Simulation summary

MgCdF4 (Cmmm, no. 65), (010) in-plane biaxial strain of +3% by DFT (PBEsol) → a 7.164 Å, b lattice parameter 6.878 Å, length of lattice vector c 3.338 Å, density ρ 4.294 g/cm³, mean nearest-neighbour distance 2.081 Å, shortest Mg–X distance (X in the first shell) 2.044 Å
SrSnS3 (P63mc, no. 186) by r2SCAN meta-GGA → cell volume per atom 26.0 Å3/atom